First-principles data

1. MoCu3Te4 (P-43m): PBEsol unit cell dimension a 5.774 Å, mass density 6.877 g/cc, average nearest-neighbor distance 2.556 Å
2. Ir2NiSi2 (P-3m1): HSE06 near-Fermi-level density of states (DOS, window half-width ≈ 0.2 eV) 0.422 states/eV per atom
3. CuCo3Zr8 (C222): vdW-DF2 volume per atom 19.7 Å³/atom
4. TiRhPtCu (Pmmm), at 6 GPa: r2SCAN volume per atom 13.5 Å³/atom